DFT results

Pt$_{8}$Zr (space group I4/mmm) by Ziman's formula (on r2SCAN's electron-phonon coupling, with PBEsol's spin-orbit correction) => r2SCAN phonon-limited temperature coefficient of resistivity α at room temperature with any correction for spin-orbit coupling 0.348 % per K